CuAu5 (P-62m), in the unit cell of Au5Ag
functional: DFT (r2SCAN)
density of states within about 0.2 eV of the Fermi level: 0.287 states/eV per atom
Drude plasma energy (mean over directions): 8.014 eV
Drude plasma energy (in the basal plane): 8.071 eV
Drude plasma energy (along c): 7.898 eV
resistivity times mean free path, ρλ (mean over directions): 9.611 10⁻¹⁶ Ω m²
resistivity times mean free path, ρλ (in the basal plane): 9.400 10⁻¹⁶ Ω m²

CrGeN2 (P6_3/mmc)
functional: DFT (LDA)
density of states within about 0.2 eV of the Fermi level: 0.344 states/eV per atom

HfZr3Au2 (P4mm)
functional: r²SCAN+SOC
density of states within about 0.2 eV of the Fermi level: 0.411 states/eV per atom

In3Te4 (R-3m), +1.5% uniaxial strain along [1-100]
functional: r²SCAN+D3(BJ)
density of states within about 0.2 eV of the Fermi level: 0.205 states/eV per atom
energy relative to the unstrained cell: 1.223 meV/atom
uniaxial stress, positive in tension: 0.803 GPa

Pd4HfLu3 (Cm), +0.8% strain applied along the [001] axis
functional: vdW-DF-cx
density of states within about 0.2 eV of the Fermi level: 0.575 states/eV per atom

WTiCAs (P6_3mc)
functional: DFT (LDA)
density of states within about 0.2 eV of the Fermi level: 0.429 states/eV per atom

monteponite (CdO)
functional: DFT (LDA)
density of states within about 0.2 eV of the Fermi level: 0.211 states/eV per atom
mean Fermi velocity: 2.370 10⁵ m/s

Ag2Au (C2/m), -0.75% (001) biaxial strain
functional: DFT (PBEsol)
density of states within about 0.2 eV of the Fermi level: 0.262 states/eV per atom
energy relative to the unstrained cell: 0.860 meV/atom
mean in-plane stress, positive in tension: -1.204 GPa

WNi3 (I4/mmm), at 5 GPa
functional: hybrid DFT (HSE06)
density of states within about 0.2 eV of the Fermi level: 0.492 states/eV per atom
mean Fermi velocity: 4.289 10⁵ m/s

LuSi (Cmcm), in the unit cell of HfSi
functional: HISS
density of states within about 0.2 eV of the Fermi level: 0.393 states/eV per atom

InV3 (Pm-3n)
functional: DFT (PBEsol)
density of states within about 0.2 eV of the Fermi level: 1.941 states/eV per atom

Sn2Au2Ba (P2_1/m)
functional: DFT (LDA)
remark: doubtful
density of states within about 0.2 eV of the Fermi level: 0.467 states/eV per atom

NbWSi (Pmmn)
functional: DFT (PBEsol)
density of states within about 0.2 eV of the Fermi level: 0.529 states/eV per atom
shear modulus (Hill average): 100.9 GPa
Young's modulus (Hill average): 264.6 GPa
Drude plasma energy (mean over directions): 4.053 eV
resistivity times mean free path, ρλ (mean over directions): 13.71 10⁻¹⁶ Ω m²
Poisson's ratio (Hill average): 0.311

Rh2Ta (Cmmm), -1.6% (001) biaxial strain
functional: HSEsol+SOC
density of states within about 0.2 eV of the Fermi level: 0.322 states/eV per atom
energy relative to the unstrained cell: 10.96 meV/atom
mean in-plane stress, positive in tension: -7.743 GPa

GaPdLa2 (P4/mmm)
functional: WC
density of states within about 0.2 eV of the Fermi level: 0.672 states/eV per atom
mean Fermi velocity: 3.682 10⁵ m/s

PtAu4 (I4/m), +1.5% biaxial strain in the (100) plane
functional: DFT (r2SCAN)
density of states within about 0.2 eV of the Fermi level: 0.311 states/eV per atom
energy relative to the unstrained cell: 2.087 meV/atom
mean in-plane stress, positive in tension: 1.237 GPa